Computed values

Formula  Functional  Remark  Result
iron(II) aluminate spinel  HSE06+D3  D3 may have made this false  computed band-gap energy 3.54 eV
wurtzite cadmium(II) selenide  optB86b-vdW  without LO-TO splitting  highest optical phonon frequency at Γ 181 cm-1